LaCo₉Ge₄ (lanthanum cobalt germanide) (I4/mcm) by r²SCAN -> V/N 13.4 Å3/atom
Cu16Mg8GeSi8Se23S8 (Cm) by r²SCANh -> V/N 21.1 Å3/atom